Computed values

Crystal & Space group & Functional & V spin moment magnitude (with SOC) [μ_B] & net spin magnetic moment including spin–orbit interaction [μB per formula unit] \\
\hline
HfVO4 & C2/m & r2SCAN+U & 0.74 & 1.00 \\